Calculations on an O atom (bonded to 1 In, 1 Ga and 1 Zn; 4.00 Å from the defect) at interstitial H (charge -1; as a hydroxyl; nearest metals Zn at 2.5 Å, In at 2.7 Å, Ga at 2.9 Å, In at 3.0 Å and In at 3.0 Å) in a-InGaZnO4 (cooling rate 270 K/ps) with HSE06 on r2SCAN geometries (remark: such values missed their lab check; a learned potential made the glass; it may ionize in a larger cell; metals trap two of the electrons, and in HSE06 such forms are almost never as stable as charge +1) yield a ¹⁷O quadrupolar coupling constant C_Q of 5.58 MHz.